Calculated properties

r2SCAN+rVV10 gives triclinic C$_{7}$H$_{14}$Ag$_{2}$N$_{4}$S$_{2}$ in P$\bar{1}$, triclinic an interlayer binding energy without relaxation of the isolated layer of 25.9 meV/Å², a bulk interlayer spacing of 6.23 angstrom and a shortest interatomic distance between layers of 2.14 angstrom. r2SCAN+rVV10 predicts that triclinic C$_{28}$H$_{28}$Br$_{2}$Cd$_{2}$N$_{4}$O$_{10}$ in P$\bar{1}$, triclinic has an interlayer binding energy without relaxation of the isolated layer of 22.9 meV/Å², a bulk interlayer spacing of 6.55 angstrom and a shortest interatomic distance between layers of 1.72 angstrom. r2SCAN+rVV10 predicts that monoclinic C$_{24}$H$_{18}$Cu$_{2}$I$_{2}$N$_{4}$O$_{3}$ in C2, monoclinic has an interlayer binding energy without relaxation of the isolated layer of 18.2 meV/Å², a bulk interlayer spacing of 5.39 angstrom and a shortest interatomic distance between layers of 2.35 angstrom. r2SCAN+rVV10 gives triclinic C$_{7}$H$_{7}$N$_{2}$O$_{8}$Pr in P$\bar{1}$, triclinic an interlayer binding energy without relaxation of the isolated layer of 42.8 meV/Å², a bulk interlayer spacing of 6.18 angstrom and a shortest interatomic distance between layers of 1.72 angstrom. r2SCAN+rVV10 predicts that tetragonal Mg$_{2}$Na$_{2}$KH$_{7}$ in I4/mmm, tetragonal has an interlayer binding energy without relaxation of the isolated layer of 366.6 meV/Å², a bulk interlayer spacing of 9.94 angstrom and a shortest interatomic distance between layers of 2.59 angstrom. r2SCAN+rVV10 gives monoclinic C$_{14}$H$_{10}$N$_{2}$O$_{5}$Zn in P2/c, monoclinic an interlayer binding energy without relaxation of the isolated layer of 35.1 meV/Å², a bulk interlayer spacing of 6.38 angstrom and a shortest interatomic distance between layers of 1.63 angstrom.